Computed values

Formula; Space group; Functional; Lowest zone-centre optic mode frequency (negative when imaginary) [cm^-1]
tetragonal SrRh2SiAs; I4mm; SevenNet-0 (machine-learned potential); 73.21
hexagonal BaAg2Al; P63/mmc; MACE-MPA-0 (machine-learned potential); 37.32
tetragonal Mn4Al3; I4/mmm; PET-OMat-S (machine-learned potential); 133.8
CdZn3Se2Te2; P3m1; SevenNet-0 (machine-learned potential); 28.94
tetragonal TiCuSn4; P4/mcc; r²SCAN; 53.85
tetragonal ordered Ta0.625Nb0.375; P4/mmm; PET-OMAD-S (machine-learned potential); 32.01
orthorhombic Pd6Ag5Bi; Cmmm; PET-OMat-S (machine-learned potential); 66.29
Zr2AuAg; P4/mmm; EAM (force field); 63.24
AgCuAu2Sn2; Immm; PET-OMat-S (machine-learned potential); 42.78
rhombohedral Ba2SrAg; R3m; GGA-PBEsol; 25.00
hexagonal Sc4GaC2Bi; P-6m2; PET-OMat-S (machine-learned potential); 55.12
hexagonal Sc4GaGeC2; P-6m2; GGA-PBEsol; 73.10
monoclinic In3GaTe2Se2; Pm; rVV10; 35.80
monoclinic Sc6S5; C2/m; PET-OMAD-S (machine-learned potential); 130.2
rhombohedral ZnGeN2 (zinc germanium nitride); R3m; GGA-PBEsol; 119.2
orthorhombic CdHg2SSe2; Cmc21; PET-OMAD-S (machine-learned potential); 20.10